Calculations on Y6V4Rh13 [Im-3m] with DFT-PBE yield a calculated gap between occupied and unoccupied bands at the sampled k-points (may overestimate the band gap, reported as 0 below 0.1 eV) of 0.00 eV.